Task: estimate the PET-MAD-S 1.6 (machine-learned potential) result for Ca2Cu2PAs [P-6m2].
Answer: polycrystalline shear modulus in the Voigt-Reuss-Hill approximation 49.23 GPa, Hill-averaged Young's modulus 119.4 GPa, elastic modulus C11 165.3 GPa, elastic modulus C12 43.90 GPa, elastic modulus C13 32.20 GPa and elastic modulus C33 97.99 GPa

Task: estimate the DFT (PBEsol) result for orthorhombic HfSn₃O₈ [C222].
Answer: Debye temperature derived from elastic moduli 374.1 K

Task: estimate the PET-MAD-S 1.6 (machine-learned potential) result for Zr2GeC MAX phase [P63/mmc].
Answer: formation energy from the elements -0.95 eV atom⁻¹

Q: What does r2SCAN meta-GGA give for cubic TlAt [Fm3̄m]?
A: The volume per atom is 45.9 A^3/atom.

Q: What does r2SCAN meta-GGA give for Nb6Pd7 [R-3m]?
A: The volume per atom is 16.4 A^3/atom.

Task: estimate the DFT (PBEsol) result for tetragonal NiCo₂Ir₁₂ [I4/m] ((001) plane strained biaxially by +1.6%).
Answer: lattice parameter along the a axis 6.060 Å, lattice parameter c 11.14 Å, crystal density 20.16 g cm⁻³, ⟨d_NN⟩ 2.651 Å, shortest bond length from Ir to its first coordination sphere 2.649 Å and longest Ir bond length in the first coordination shell 2.764 Å

Task: estimate the r2SCAN+D3(BJ) result for monoclinic Zr₄Te₅S₃ [Cm].
Answer: volume per atom 28.4 A^3/atom

Task: estimate the BEEF-vdW result for hexagonal Al₆In₂Mn [P6̄2c].
Answer: electronic density of states near the Fermi level (within about 0.4 eV) 0.468 states/eV per atom, near-E_F spin polarization -9.92 % and largest on-site spin moment 3.001 μ_B